formula	symmetry	method	bulk modulus K [GPa]
Ca<sub>3</sub>Al<sub>2</sub>Ge<sub>4</sub>	C2/m	DFT (PBEsol)	56
V<sub>3</sub>Mo<sub>2</sub>Ru	P4/mmm	DFT (PBEsol)	255
Sc<sub>3</sub>Au<sub>2</sub>AlZn<sub>3</sub>	Cm	MACE-MPA-0 (machine-learned potential)	83
AlGa2B3N6	P31m	DFT (PBEsol)	248
Sb<sub>2</sub>STe<sub>2</sub>	P2/m	rev-vdW-DF2	29
Ba3SrSn2Te6	P1	PET-MAD-S 1.6 (machine-learned potential)	23
Sn<sub>4</sub>GeSSe<sub>9</sub>	Cm	PET-MAD-S 1.6+D3(BJ) (machine-learned potential)	37
Sr<sub>6</sub>Rh<sub>2</sub>Ag	P-31m	SevenNet-0 (machine-learned potential)	21